ScTeS (#63), neutral oxygen interstitial (O_i), supercell size: 36 atoms
functional: r2SCAN meta-GGA
density of states N(E) averaged over approximately E_F ± 0.4 eV: 0.192 states/eV per atom

Mo2CaO4 (#63), neutral vacant calcium site (Vac_Ca), supercell size: 42 atoms
functional: AM05
density of states N(E) averaged over approximately E_F ± 0.4 eV: 0.292 states/eV per atom

Al3PtY3Ge2 (#189), neutral germanium-on-aluminum antisite (Ge_Al), supercell size: 27 atoms
functional: r2SCAN meta-GGA
density of states N(E) averaged over approximately E_F ± 0.4 eV: 0.370 states/eV per atom

HfNb2Mo (F-43m), Zr substituting for Hf, 1 in 8
functional: DFT (PBEsol)
density of states N(E) averaged over approximately E_F ± 0.4 eV: 1.361 states/eV per atom